r2SCAN meta-GGA gives BaIr4B4 (P42/n) an imaginary part of the interband dielectric function at 0.5 eV of 19, an imaginary part of the interband dielectric function at 0.75 eV of 17, an imaginary part of the interband dielectric function at 1 eV of 27, an imaginary part of the interband dielectric function at 1.25 eV of 23, an imaginary part of the interband dielectric function at 1.5 eV of 17 and an imaginary part of the interband dielectric function at 2 eV of 16.

r2SCAN meta-GGA gives Nb₃VC₂As₂ (P3m1) an imaginary part of the interband dielectric function at 3 eV of 15 and an imaginary part of the interband dielectric function at 5 eV of 11.

r2SCAN meta-GGA predicts that TiIr (Amm2) has an imaginary part of the interband dielectric function at 3 eV of 25 and an imaginary part of the interband dielectric function at 5 eV of 14.

r2SCAN meta-GGA gives intermetallic NiRuAl₂ (P4/mmm) an imaginary part of the interband dielectric function at 0.5 eV of 34, an imaginary part of the interband dielectric function at 0.75 eV of 35, an imaginary part of the interband dielectric function at 1 eV of 24, an imaginary part of the interband dielectric function at 1.25 eV of 23, an imaginary part of the interband dielectric function at 1.5 eV of 21 and an imaginary part of the interband dielectric function at 2 eV of 12.

r2SCAN meta-GGA predicts that intermetallic Sr₂NiCuGa₂ (Ibam) has an imaginary part of the interband dielectric function at 0.5 eV of 54, an imaginary part of the interband dielectric function at 0.75 eV of 22, an imaginary part of the interband dielectric function at 1 eV of 18, an imaginary part of the interband dielectric function at 1.25 eV of 28, an imaginary part of the interband dielectric function at 1.5 eV of 16 and an imaginary part of the interband dielectric function at 2 eV of 12.

r2SCAN meta-GGA gives intermetallic Ba₂Au₅Ga₅ (Amm2) an imaginary part of the interband dielectric function at 3 eV of 12 and an imaginary part of the interband dielectric function at 5 eV of 5.3.

r2SCAN meta-GGA gives intermetallic RhPdCuIn (F4̄3m) an imaginary part of the interband dielectric function at 0.5 eV of 14, an imaginary part of the interband dielectric function at 0.75 eV of 25, an imaginary part of the interband dielectric function at 1 eV of 31, an imaginary part of the interband dielectric function at 1.25 eV of 28, an imaginary part of the interband dielectric function at 1.5 eV of 22 and an imaginary part of the interband dielectric function at 2 eV of 18.

r2SCAN meta-GGA predicts that intermetallic Mg₂Cu₂Zn (C2/c) has an imaginary part of the interband dielectric function at 0.5 eV of 86, an imaginary part of the interband dielectric function at 0.75 eV of 53, an imaginary part of the interband dielectric function at 1 eV of 45, an imaginary part of the interband dielectric function at 1.25 eV of 42, an imaginary part of the interband dielectric function at 1.5 eV of 35 and an imaginary part of the interband dielectric function at 2 eV of 16.

r2SCAN meta-GGA gives SrMg2Cu2 (I4/mmm) an imaginary part of the interband dielectric function at 0.5 eV of 74, an imaginary part of the interband dielectric function at 0.75 eV of 48, an imaginary part of the interband dielectric function at 1 eV of 32, an imaginary part of the interband dielectric function at 1.25 eV of 24, an imaginary part of the interband dielectric function at 1.5 eV of 15 and an imaginary part of the interband dielectric function at 2 eV of 7.8.

r2SCAN meta-GGA predicts that intermetallic ZrNi₂Ga₅ (I4/mmm) has an imaginary part of the interband dielectric function at 3 eV of 17 and an imaginary part of the interband dielectric function at 5 eV of 11.

r2SCAN meta-GGA predicts that Ti3CN2 (Immm) has an imaginary part of the interband dielectric function at 0.5 eV of 35, an imaginary part of the interband dielectric function at 0.75 eV of 19, an imaginary part of the interband dielectric function at 1 eV of 8.3, an imaginary part of the interband dielectric function at 1.25 eV of 3.9, an imaginary part of the interband dielectric function at 1.5 eV of 2.8 and an imaginary part of the interband dielectric function at 2 eV of 3.9.

r2SCAN meta-GGA predicts that Ca4RhPd2 (R-3m) has an imaginary part of the interband dielectric function at 3 eV of 4.1 and an imaginary part of the interband dielectric function at 5 eV of 4.3.

r2SCAN meta-GGA gives intermetallic Mg₅Au₄Ga₄ (I4/m) an imaginary part of the interband dielectric function at 0.5 eV of 150, an imaginary part of the interband dielectric function at 0.75 eV of 86, an imaginary part of the interband dielectric function at 1 eV of 66, an imaginary part of the interband dielectric function at 1.25 eV of 42, an imaginary part of the interband dielectric function at 1.5 eV of 36 and an imaginary part of the interband dielectric function at 2 eV of 22.

r2SCAN meta-GGA gives Ba3Ge5 (Cmcm) an imaginary part of the interband dielectric function at 0.5 eV of 16, an imaginary part of the interband dielectric function at 0.75 eV of 23, an imaginary part of the interband dielectric function at 1 eV of 13, an imaginary part of the interband dielectric function at 1.25 eV of 13, an imaginary part of the interband dielectric function at 1.5 eV of 11 and an imaginary part of the interband dielectric function at 2 eV of 9.3.

r2SCAN meta-GGA gives intermetallic Sr₂MgIr₄Ga₃ (P4̄m2) an imaginary part of the interband dielectric function at 3 eV of 13 and an imaginary part of the interband dielectric function at 5 eV of 4.6.

r2SCAN meta-GGA gives Ca2NiZn4Ga3 (P-4m2) an imaginary part of the interband dielectric function at 0.5 eV of 77, an imaginary part of the interband dielectric function at 0.75 eV of 51, an imaginary part of the interband dielectric function at 1 eV of 35, an imaginary part of the interband dielectric function at 1.25 eV of 24, an imaginary part of the interband dielectric function at 1.5 eV of 23 and an imaginary part of the interband dielectric function at 2 eV of 15.

r2SCAN meta-GGA predicts that intermetallic Ti₆Ir₇Ga₁₆ (Fm3̄m) has an imaginary part of the interband dielectric function at 3 eV of 9.9 and an imaginary part of the interband dielectric function at 5 eV of 8.9.

r2SCAN meta-GGA gives Sc₂AsP (P4/mmm) an imaginary part of the interband dielectric function at 3 eV of 12 and an imaginary part of the interband dielectric function at 5 eV of 9.4.

r2SCAN meta-GGA gives intermetallic YZrGa (P4/nmm) an imaginary part of the interband dielectric function at 3 eV of 13 and an imaginary part of the interband dielectric function at 5 eV of 6.6.

r2SCAN meta-GGA predicts that pyrochlore Cd₂Re₂O₇ has an imaginary part of the interband dielectric function at 3 eV of 1.9 and an imaginary part of the interband dielectric function at 5 eV of 4.9.

r2SCAN meta-GGA gives Ni2InGa5 (Immm) an imaginary part of the interband dielectric function at 0.5 eV of 65, an imaginary part of the interband dielectric function at 0.75 eV of 64, an imaginary part of the interband dielectric function at 1 eV of 53, an imaginary part of the interband dielectric function at 1.25 eV of 41, an imaginary part of the interband dielectric function at 1.5 eV of 33 and an imaginary part of the interband dielectric function at 2 eV of 28.

r2SCAN meta-GGA predicts that intermetallic NiRhZn₂ (P4/mmm) has an imaginary part of the interband dielectric function at 3 eV of 9.0 and an imaginary part of the interband dielectric function at 5 eV of 11.

r2SCAN meta-GGA gives Ce2CoIn8 (P4/mmm) an imaginary part of the interband dielectric function at 3 eV of 13 and an imaginary part of the interband dielectric function at 5 eV of 7.8.

r2SCAN meta-GGA gives the palladium aluminum germanide Pd₈AlGe₂ (C2/m) an imaginary part of the interband dielectric function at 0.5 eV of 79, an imaginary part of the interband dielectric function at 0.75 eV of 47, an imaginary part of the interband dielectric function at 1 eV of 29, an imaginary part of the interband dielectric function at 1.25 eV of 20, an imaginary part of the interband dielectric function at 1.5 eV of 20 and an imaginary part of the interband dielectric function at 2 eV of 18.

r2SCAN meta-GGA gives intermetallic Zr₂Cu₂Ga₃ (Cmcm) an imaginary part of the interband dielectric function at 0.5 eV of 45, an imaginary part of the interband dielectric function at 0.75 eV of 49, an imaginary part of the interband dielectric function at 1 eV of 39, an imaginary part of the interband dielectric function at 1.25 eV of 28, an imaginary part of the interband dielectric function at 1.5 eV of 23 and an imaginary part of the interband dielectric function at 2 eV of 21.

r2SCAN meta-GGA gives the hafnium zirconium nitride Hf₃ZrN₂ (P3̄m1) an imaginary part of the interband dielectric function at 0.5 eV of 25, an imaginary part of the interband dielectric function at 0.75 eV of 16, an imaginary part of the interband dielectric function at 1 eV of 21, an imaginary part of the interband dielectric function at 1.25 eV of 20, an imaginary part of the interband dielectric function at 1.5 eV of 14 and an imaginary part of the interband dielectric function at 2 eV of 15.

r2SCAN meta-GGA gives intermetallic Mg₃NiPd₂In₃ (P6̄2m) an imaginary part of the interband dielectric function at 3 eV of 13 and an imaginary part of the interband dielectric function at 5 eV of 4.5.

r2SCAN meta-GGA gives intermetallic Li₈CdTl₃ (Cm) an imaginary part of the interband dielectric function at 3 eV of 12 and an imaginary part of the interband dielectric function at 5 eV of 3.1.

r2SCAN meta-GGA gives the magnesium nickel phosphide Mg₂Ni₂₁P₆ (Fm3̄m) an imaginary part of the interband dielectric function at 3 eV of 13 and an imaginary part of the interband dielectric function at 5 eV of 6.7.

r2SCAN meta-GGA gives intermetallic SrCaPt₂Sn₄ (Amm2) an imaginary part of the interband dielectric function at 0.5 eV of 28, an imaginary part of the interband dielectric function at 0.75 eV of 31, an imaginary part of the interband dielectric function at 1 eV of 19, an imaginary part of the interband dielectric function at 1.25 eV of 15, an imaginary part of the interband dielectric function at 1.5 eV of 15 and an imaginary part of the interband dielectric function at 2 eV of 16.

r2SCAN meta-GGA gives CaLa2Y2 (R-3m) an imaginary part of the interband dielectric function at 0.5 eV of 42, an imaginary part of the interband dielectric function at 0.75 eV of 30, an imaginary part of the interband dielectric function at 1 eV of 29, an imaginary part of the interband dielectric function at 1.25 eV of 28, an imaginary part of the interband dielectric function at 1.5 eV of 27 and an imaginary part of the interband dielectric function at 2 eV of 20.

r2SCAN meta-GGA predicts that the barium strontium platinum boride BaSrPt₈B₂ (P6/mmm) has an imaginary part of the interband dielectric function at 3 eV of 13 and an imaginary part of the interband dielectric function at 5 eV of 5.5.